With r²SCAN+rVV10 with HSE06 band edges, we obtain for a V(100) contact to AlN(10$\bar{1}$0) (remark: this method failed a lab check: a barrier's change between two metals on one substrate) an n-type barrier height of 1.73 eV and a p-type barrier height of 3.91 eV. Calculations on Cu on CdS(000-1) with r²SCAN with HSE06 band edges (remark: this method failed a lab check: a barrier's change between two contacts on one III–V crystal; this method failed a lab check: a barrier's change between two nitrides or other such compounds on Si or Ge) yield an n-type barrier height of 0.293 eV and a p-type barrier height of 1.87 eV. Experimentally, Cu on CdS has a Schottky barrier for electrons of 0.5 eV (300 K, n-type). With r²SCAN+rVV10 with HSE06 band edges, we obtain for ML GaSe on a Hf(0001) electrode (remark: the sheet didn't stay whole; this method failed a lab check: a barrier's change between two contacts, against spectra) an n-type barrier height of 1.51 eV and a p-type barrier height of 1.48 eV. With r²SCAN+rVV10 with HSE06 band edges, we obtain for an Al(111) contact to Ba$_{5}$Ta$_{4}$O$_{15}$(0001), lattice match 2 (remark: this method failed a lab check: a barrier's change between two metals on one substrate) an n-type barrier height of 0.835 eV and a p-type barrier height of 3.51 eV.